DFT results

formula, system, theory, remark, force F exerted on the projectile [eV/Å], separation between the projectile and its nearest H neighbour [angstrom], projectile depth coordinate measured from the host's highest atom (positive into the solid) [angstrom], projectile KE [eV]
"Si(111), with one H on each top Si atom, after 5.2 exchanges per nm² of H for F", "one impact of a neutral 25 eV Ar atom, incident along the normal, aimed at a point 0.1 Å from the highest Si atom, on a line that passes 0.10 Å from H 1.5 Å above the top and 0.10 Å from Si at the top, slab at 0 K, at the moment of the greatest force on the projectile", r²SCAN molecular dynamics, "one trajectory, not a mean", 17.7, 1.26, -2.21, 15.16